DFT results

Q: What does r2SCAN+rVV10 give for ferroelectric orthorhombic Hf₀.₅Zr₀.₅O₂ (space group Pca21) with 3.12% of the anion sites occupied by Se (cell and ions relaxed to zero stress, single Hf₁₆Zr₁₆O₆₂Se₂ SQS cell)?
A: The avg. polar displacement of anions vs. ideal fluorite lattice sites is 0.343 Å.